{"formula": "HgTeSe2", "sg": "C2/m, monoclinic", "case": "atomically thin sheet, 3 layers", "xc": "HSE06+D3", "calculated smallest direct gap [eV]": 1.268}
{"formula": "MnW3Fe2B4", "sg": "Amm2, orthorhombic", "xc": "SevenNet-l3i5 (machine-learned potential)", "bulk modulus [GPa]": 316}